First-principles data

ordered In0.625Ga0.375As (Pm) / optB88-vdW (remark: doubtful: it includes the strain energy of another functional's geometry) / energy per atom referenced to the Pmm2-ordered phase with 38% unlike pairs 3.112 meV/atom